Calculated properties

According to PBEsol, neutral Zn_{Ir} in ZnIrF₆ (R3̄) (32 atoms per supercell) has a density of electronic states g(E) within roughly 0.4 eV on either side of the Fermi level of 0.421 states/eV per atom, a spin polarisation near the Fermi level of -70.04 %, a cell spin magnetic moment of 5 Bohr magnetons and a largest single-site spin moment (m_max) of 0.805 Bohr magnetons.
According to r2SCAN, neutral As_{Ti} in a sheet of Ti₂SiAsTe₂ (24 atoms per supercell) has a density of electronic states g(E) within roughly 0.4 eV on either side of the Fermi level of 0.339 states/eV per atom.
According to WC, Ta₄Re₂MoIr (Pmmm) (remark: doubtful: it includes the strain energy of another functional's geometry) has a ΔH_mix relative to Ta₄Mo₃Ir (Pmmm) and Ta₄Re₃Ir (Pmmm) of -17.12 meV/atom.
According to HSE06, neutral Ca_{Sc} (site 1 of 2) in CaSc₂MoO₆ (R3) (40-site supercell, all Δμ = 0 relative to the elemental phases) (remark: doubtful: it includes the strain energy of another functional's geometry) has a formation energy E_f of 1.35 eV.